First-principles data

| Formula | Symmetry | Theory | Result |
|---|---|---|---|
| NiFeO(PO4) | C2/c | PBE+U | calculated density 4.13 g/cm3 |
| TaKF6 | P42/mcm, no. 132 | r²SCAN+rVV10 | calculated density 4.28 g/cm3; decomposition energy ΔE_d (compound minus competing phases) -31 meV/atom; cohesive energy of the solid 5.35 eV atom⁻¹ |
| NiMgCaH4 | P213, no. 198 | r²SCAN+rVV10 | calculated density 2.85 g/cm3; decomposition energy ΔE_d (compound minus competing phases) -22 meV/atom; cohesive energy of the solid 3.09 eV atom⁻¹ |
| UAl2O6 | P-31m, no. 162 | r²SCAN+U | calculated density 6.87 g/cm3; decomposition energy ΔE_d (compound minus competing phases) 14 meV/atom |
| ZnEuPF | P4/nmm, no. 129 | r2SCAN | calculated density 6.33 g/cm3; decomposition energy ΔE_d (compound minus competing phases) -5 meV/atom; cohesive energy of the solid 4.06 eV atom⁻¹ |
| MoK2Br2Cl4 | I4/m, no. 87 | r²SCAN+U+rVV10 | calculated density 3.19 g/cm3; decomposition energy ΔE_d (compound minus competing phases) 4 meV/atom |
| Th3Bi4 | I-43d | r²SCAN+rVV10 | calculated density 11.45 g/cm3; decomposition energy ΔE_d (compound minus competing phases) -98 meV/atom; cohesive energy of the solid 4.99 eV atom⁻¹ |
| PtPb2 | Pa-3 | r2SCAN | calculated density 13.01 g/cm3; decomposition energy ΔE_d (compound minus competing phases) 40 meV/atom; cohesive energy of the solid 3.97 eV atom⁻¹; density of states at the Fermi level 0.47 per eV per atom |
| IrTe2Br | Cmcm, no. 63 | optB86b-vdW | calculated density 7.89 g/cm3; decomposition energy ΔE_d (compound minus competing phases) 80 meV/atom |
| ZrVW | P3m1 | PBE | calculated density 10.19 g/cm3; decomposition energy ΔE_d (compound minus competing phases) 32 meV/atom; cohesive energy of the solid 6.71 eV atom⁻¹; density of states at the Fermi level 1.21 per eV per atom |
| Na5Sc3Mo2O10 | C2/m | r2SCAN | calculated density 4.39 g/cm3; decomposition energy ΔE_d (compound minus competing phases) 48 meV/atom; cohesive energy of the solid 5.46 eV atom⁻¹ |
| CeNaCs2F6 elpasolite | - | r2SCAN | calculated density 4.63 g/cm3; cohesive energy of the solid 4.70 eV atom⁻¹ |